compound; system; functional; breaking O-H bond distance at the TS [Å]; absolute value of the transition-state imaginary frequency, frozen slab [1/cm]; total net Bader charge of the adsorbed species in the TS geometry [e]; change in forward activation energy on including zero-point energy [eV]
HCOOH* → HCOO* + H* on Ir(211) with 1.6 hfac ligands per nm² preadsorbed; 1.82 nm² cell, hfac: hexafluoroacetylacetonate; rev-vdW-DF2; 1.59; 106; -0.31; -0.16
HCOOH* → HCOO* + H* on Ru(0001) with 1.3 hfac ligands per nm² preadsorbed; 1.59 nm² cell, hfac: hexafluoroacetylacetonate; rev-vdW-DF2; 1.40; 979; -0.37; -0.21
the reaction HCOOH* → HCOO* + H* on Rh(111) precovered with 2.5 Me-amd per nm²; 1.57 nm² cell, Me-amd: N,N'-dimethylacetamidinate; rev-vdW-DF2; 1.38; 974; -0.39; -0.19